First-principles data

We ran SevenNet-l3i5 (machine-learned potential) on tetragonal Al2CuCo (space group #123) (remark: doubtful: it relaxed to a cell whose proportions differ from the given one's by over 8%) and found that its bulk modulus is 152 GPa. We ran EAM (force field) on rhombohedral Ni5Fe2 (space group #166) and found that its bulk modulus is 186 GPa. We ran MACE-MPA-0 (machine-learned potential) on rhombohedral NiIrNb2Si2 (space group #166) and found that its bulk modulus is 134 GPa. When L10 PtCo (space group #123) is calculated with PET-OMat-S (machine-learned potential), the bulk modulus is 152 GPa. We ran r2SCAN+D3(BJ) on hexagonal GaInSe2 (space group #187) and found that its bulk modulus is 32 GPa. We ran MACE-MPA-0 (machine-learned potential) on cubic AlNiFeMn (space group #216) and found that its bulk modulus is 157 GPa. When hexagonal Co2Br3I (space group #187) is calculated with SevenNet-0 (machine-learned potential), the bulk modulus is 31 GPa. We ran DFT (PBE) on TaVC2 (space group P4/mmm) (on the lattice of TaNbC2) and found that its bulk modulus is 206 GPa. When CdZnTe2 (space group P3m1) is calculated with PET-OMAD-S (machine-learned potential), the bulk modulus is 43 GPa. When cubic ErCu2Y (space group #225) is calculated with DFT (PBEsol), the bulk modulus is 72 GPa. When monoclinic Al6Sn (space group #12) is calculated with PET-OMat-S (machine-learned potential), the bulk modulus is 61 GPa. We ran PET-MAD-S 1.6 (machine-learned potential) on orthorhombic VTaN2 (space group #25) and found that its bulk modulus is 294 GPa. We ran DFT (PBE) on CsCl-type PdMg (space group #221) and found that its bulk modulus is 95 GPa. We ran DFT (PBE) on rhombohedral ScInN2 (space group #160) and found that its bulk modulus is 131 GPa. We ran Stillinger-Weber (force field) on trigonal Cd2SSe (space group #156) and found that its bulk modulus is 57 GPa. We ran GFN1-xTB (tight binding) on trigonal TiGe3C4 (space group #156) and found that its bulk modulus is 158 GPa. When tetragonal AlSc2N3 (space group #139) is calculated with PET-OMAD-S (machine-learned potential), the bulk modulus is 208 GPa. When tetragonal TaSF2 (space group #123) is calculated with DFT (PBEsol), the bulk modulus is 118 GPa. We ran PET-MAD-S 1.6 (machine-learned potential) on monoclinic WCS (space group #12) and found that its bulk modulus is 225 GPa. We ran MACE-MPA-0 (machine-learned potential) on Pd6SnGeSi (space group P-6) and found that its bulk modulus is 137 GPa. When Ca2Cl3Br (space group P3m1) is calculated with PET-MAD-S 1.6+D3(BJ) (machine-learned potential), the bulk modulus is 18 GPa. When tetragonal Hf2SrBaO6 (space group #123) is calculated with DFT (PBE), the bulk modulus is 157 GPa. When trigonal AlAuCo (space group #156) is calculated with SevenNet-0 (machine-learned potential), the bulk modulus is 161 GPa. When tetragonal Ni9FeMn2 (space group #123) is calculated with SevenNet-0 (machine-learned potential), the bulk modulus is 175 GPa.